With r2SCAN+rVV10, we obtain for Tl3GeTe3 (P-1) an electron band mass of 0.42 m0.
Calculations on Cs2LiGaBi2 (Ibam) with r2SCAN+rVV10 shifted to the HSE06 gap yield an a-axis refractive index at 589 nm of 4.34, a b-axis refractive index at 589 nm of 3.53 and a c-axis refractive index at 589 nm of 4.21.
Calculations on Zr3PdC (Cmcm) with r²SCAN yield a volume-specific absorption cross-section σ_abs/V of a small sphere in H₂O (400–700 nm) of 19 μm²/μm³ and a volume-specific absorption cross-section σ_abs/V of a small sphere in H₂O (700–1350 nm) of 4.9 μm²/μm³.
Calculations on MgTiIrPt (I-4m2) with r²SCAN yield a density of states at the Fermi energy including spin-orbit interaction of 0.28 per eV per atom and a SOC-corrected cohesive energy of 5.34 eV atom⁻¹.